compound	space group	case	method	remark	result
MgHfIrAl	F-43m	-	PET-OMat-S (machine-learned potential)	-	lowest optical phonon at the zone centre (negative if imaginary) 130.8 cm⁻¹
Sn4GeTe5	I4	+2.25% shear strain between [100] and [001]	HSE06	-	calculated smallest direct gap 0.431 eV; energy relative to the unstrained cell -1.786 meV/atom; shear stress -0.081 GPa
In2AlGaB2N6	P1	-	BLYP	-	calculated band gap 1.7 eV
Ba2Ta2Se2OF2	I4/mmm	-	PBEsol	-	bulk modulus 85 GPa
ScGaAl2N4	P3m1	-	SCAN	-	energy of formation -1.4 eV/atom
CsTaOBrF3	P1	-	HSE06+D3(BJ)	-	energy of formation -2.9 eV/atom
W2ReS5Te	Cm	-	r2SCAN+D3(BJ)	-	volume 19 Å³/atom
Ti2CuAs4	P-4m2	-	MACE-MPA-0 (machine-learned potential)	-	energy of formation -0.5 eV/atom
YGa4AlP6	P3m1	-	r2SCAN	-	volume 22 Å³/atom
Ge2SnTe3S	Cm	-	r2SCAN	-	energy of formation -0.1 eV/atom
Be2PN3	Cmc21	-	HISS	-	calculated band gap 7.1 eV
Sr2Cd3O5	Cmmm	-	r2SCAN	-	volume 16 Å³/atom
CsAlS2	C2/c	+2.4% uniaxial strain along [010], other dimensions held	sX-LDA	-	calculated band gap 3.7 eV
Ag4Al3	Immm	-	EAM (force field)	doubtful: it relaxed to a cell whose proportions differ from the given one's by over 8%	volume 17 Å³/atom
NbTiCN	R3m	at 7.5 GPa	PET-OMat-S (machine-learned potential)	-	lowest optical phonon at the zone centre (negative if imaginary) 165.3 cm⁻¹
T′-La438	-	-	PBEsol	doubtful	lowest optical phonon at the zone centre (negative if imaginary) 50.68 cm⁻¹
Li2ZnSnSeTe3	Cm	-	HSE06	-	calculated band gap 1.3 eV
BeCu2SnSe4	I-4	-	r2SCAN-L	-	energy of formation -0.4 eV/atom
GaAl4P5	I-4	+0.5% biaxial strain in the (110) plane	DD-PBE0	-	calculated smallest direct gap 2.739 eV
CoHgC4N4Se3S	P1	on the lattice of CdHgC4N4Se3S	PBEsol+DMFT	-	largest lasting moment of a d shell in the paramagnet 2.758 μB; largest instantaneous moment of a d shell 2.817 μB
Ga3Al2AsSb4	R3m	-0.8% uniaxial strain along [0001]	r2SCAN	-	mean transverse strain 0.164 %
AgCdAlTe3	Cm	-	PET-OMat-S+D3(BJ) (machine-learned potential)	-	shear modulus (Hill average) 12.90 GPa; Young's modulus (Hill average) 35.30 GPa; Poisson's ratio (Hill average) 0.368; longitudinal speed of sound in a polycrystal 3.344 km/s; transverse speed of sound in a polycrystal 1.529 km/s; elastic Debye temperature 162.3 K
cristobalite-type aluminum phosphate	I-4	-2% biaxial strain in the (001) plane	PET-OMat-S (machine-learned potential)	-	energy relative to the unstrained cell 1.625 meV/atom; mean in-plane stress, positive in tension -0.733 GPa
La3In2Ga	P-3m1	-1.5% uniaxial strain along [11-20]	r2SCAN	-	lattice constant a 5.519 Å; lattice constant c 6.779 Å; density 6.730 g/cm³; mean distance to the nearest neighbour 3.322 Å; shortest distance from Ga to its first shell of neighbours 3.313 Å; longest distance from Ga to its first shell of neighbours 3.389 Å